DFT results

Formula; Space group; Functional; Remark; Energy of mixing from Cd2HgS3 and Cd2ZnS3 in the Imm2 structure [meV/atom]
Cd4ZnHgS6; Cm, monoclinic; hybrid DFT (HSE06); doubtful: it includes the strain energy of another functional's geometry; 2.3